At the HSE level, wurtzite GaN co-doped with Mg (6.25% of cation sites) and W (2.08% of cation sites) (σ = 0, single SQS configuration, Ga44Mg3WN48) (remark: this method missed its lab check) shows a calculated Eg (counting any defect levels) of 2.72 eV.
According to HSE06 on r²SCAN+rVV10 geometries, polar orthorhombic (Pca21) ZrO2 with Be on 3.12% of the cation sites and compensating vacancies on 1.56% of the O sites ((111) film at -2% biaxial strain, one quasi-random Zr31BeO63 cell) (remark: not checked against measurements) has a calculated Eg (counting any defect levels) of 5.08 eV.
According to r²SCAN+rVV10, titanium-doped HfO2, orthorhombic, space group Pbcn (No. 60), 18.8% cation-site doping (σ = 0, single SQS configuration, Hf26Ti6O64) (remark: not checked against measurements) has a calculated Eg (counting any defect levels) of 3.68 eV.
According to r²SCAN+rVV10, zinc blende ZnO with Be on 16.7% of the cation sites (stress-free, one quasi-random Zn40Be8O48 cell) (remark: the same calculation in HSE06 missed its lab check) has a calculated Eg (counting any defect levels) of 1.66 eV.